## rutile TiO$_2$, strained +3% in shear between [100] and [001]
MACE-MPA-0 (machine-learned potential) results
energy difference ΔE with respect to the unstrained lattice: 3.268 meV per atom
shear component of the stress tensor: 3.269 GPa